Computed values

A F–Al defect pair (F_i–Al_Hf) in monoclinic hafnium dioxide (space group P21/c, #14) (charge -1, spin 1/2, about C1 symmetry, nucleus: O with 1 O at 2.07 Å, 3 Hf at 2.19 to 2.24 Å and 1 F at 2.36 Å, part of the defect and with the most spin) was studied in HSE (remark: this charge is never the stable one), where its isotropic ¹⁷O hyperfine coupling a equals -56.2 MHz, its axial ¹⁷O hyperfine coupling b (A∥ = a + 2b) equals -99.0 MHz, its quadrupole coupling eQVzz/h of ¹⁷O equals -9.32 MHz, its field-gradient asymmetry η equals 0.16, its net spin on the atom (in its Voronoi cell) equals 0.618 electrons and its net s spin on the atom (in its PAW sphere) equals 0.011 electrons.